Computed values

Compound & Symmetry & Case & Method & Remark & E_form [eV per atom] \\
\hline
orthorhombic Ga2InFe13 & Amm2, #38 & - & PET-OMat-S (machine-learned potential) & - & 0.02 \\
AsP3 & Cm & - & HSE06+D3(BJ) & doubtful: it includes the strain energy of another functional's geometry & 0.11 \\
Zn3SSeTe & Imm2 & - & PET-OMAD-S (machine-learned potential) & - & -0.60 \\
rhombohedral SrRbCsSe2O8 & R3m, #160 & - & MACE-MPA-0 (machine-learned potential) & - & -1.68 \\
tetragonal CuHfSc2 & P4/mmm, #123 & - & r2SCAN+SOC & doubtful: it includes the strain energy of another functional's geometry & -0.10 \\
rhombohedral NiCo2Nb & R-3m, #166 & - & r2SCAN meta-GGA & doubtful & -0.14 \\
orthorhombic Al6Zn6Y2Gd & Fmmm, #69 & - & DFT (PBEsol) & - & -0.43 \\
orthorhombic Al8NiTa2Ti & Fmmm, #69 & - & SevenNet-0 (machine-learned potential) & - & -0.37 \\
monoclinic AuRh2Mg8 & C2/m, #12 & - & HSE06 hybrid DFT & doubtful: it includes the strain energy of another functional's geometry & -0.42 \\
monoclinic Ge3Si3C2 & Pm, #6 & - & SCAN & doubtful: it includes the strain energy of another functional's geometry & 0.53 \\
trigonal SnInSe3 & P-31m, #162 & atomically thin sheet, 1 layer & rVV10 & - & -0.25 \\
monoclinic Hg7Se2Te5 & Cm, #8 & - & r2SCAN meta-GGA & - & -0.21 \\